formula; symmetry; functional; result
Gd6RhCl10; P-1, triclinic; r2SCAN+rVV10; "per-atom electron population of the occupied Cl(3p) states 5.4; occupied Cl 3p band centre relative to the VBM -6.00 eV"
Sc9In2Al; P4/mmm, tetragonal; r²SCAN; net spin moment 0.46 μB per atom
Rb2MnH5; P4/mmm, tetragonal; r²SCAN; "absolute value of eQV_zz/h at the manganese nucleus 9.46 MHz; max. NQR freq. (Mn) 2.84 MHz"
Sn2O(PO4)2; Pnma; r²SCAN; "P–O nearest-neighbor distance 1.51 Å; Sn–O nearest-neighbor distance 1.99 Å"
Ba2Ag12Sb7; P-3, trigonal; r²SCAN; "barium electric field gradient (Vzz) -2.71 ×10²¹ V/m²; EFG asymmetry parameter η at the Ba site 0.00; absolute value of eQV_zz/h at the barium nucleus 15.5 MHz; max. NQR freq. (Ba) 7.74 MHz"
BiGa2BO6; C2/c, monoclinic; r²SCAN; mean atomic volume 12.1 A^3/atom
La3CuSiS7; P63, hexagonal; r2SCAN shifted to the HSE06 gap; "photon energy hν at the 1 per micron onset of direct absorption 3.02 eV; theoretical optical absorption onset relative to Eg 0.35 eV; photon energy hν at the 10 per micron onset of direct absorption 3.51 eV; coefficient of direct absorption for 589 nm light 0.00 per μm; photovoltaic efficiency limit of a 0.5 μm film from direct optical transitions 3.8 %"
Zr5Ru4In; P4/mmm, tetragonal; r²SCAN; "ħω_p 2.47 eV; Fermi-surface rms average of vF 3.84 ×10⁵ m/s; bulk resistivity × electron mean free path 33.9 ×10⁻¹⁶ Ω m²; min. plasma freq. 2.11 eV; largest principal value of ωp 2.64 eV; electrical resistivity times electron mean free path (ρ·λ) for transport along the best axis 31.6 ×10⁻¹⁶ Ω m²"